FrIn3I8 in P-3m1 | r2SCAN+rVV10 | n(In 5s) per atom summed over filled states 1.3 | DOS-weighted average of E − E_VBM over occupied In 5s states -4.27 eV | n(In 5p) per atom summed over filled states 1.4 | n(I 5p) per atom summed over filled states 5.3 | DOS-weighted average of E − E_VBM over occupied I 5p states -1.39 eV
RaGdFe2O5 in P4/mmm | r2SCAN+U | n(Gd 5d) per atom summed over filled states 1.3 | DOS-weighted average of E − E_VBM over occupied Gd 5d states -4.62 eV | n(Gd 4f) per atom summed over filled states 7.1 | DOS-weighted average of E − E_VBM over occupied Gd 4f states -4.48 eV | n(Fe 3d) per atom summed over filled states 5.9 | DOS-weighted average of E − E_VBM over occupied Fe 3d states -6.03 eV
LiBa4Bi3O12 in Im-3m | DFT-r2SCAN | n(Ba 5p) per atom summed over filled states 5.9 | DOS-weighted average of E − E_VBM over occupied Ba 5p states -10.56 eV | n(Bi 6s) per atom summed over filled states 0.9 | DOS-weighted average of E − E_VBM over occupied Bi 6s states -8.51 eV | n(Bi 6p) per atom summed over filled states 1.1 | DOS-weighted average of E − E_VBM over occupied Bi 6p states -3.80 eV
In7GeIrO8 in F-43m | DFT-r2SCAN | n(Ge 4p) per atom summed over filled states 1.0 | DOS-weighted average of E − E_VBM over occupied Ge 4p states -5.19 eV | n(Ir 5d) per atom summed over filled states 8.2 | DOS-weighted average of E − E_VBM over occupied Ir 5d states -1.22 eV | n(O 2p) per atom summed over filled states 4.9 | DOS-weighted average of E − E_VBM over occupied O 2p states -3.80 eV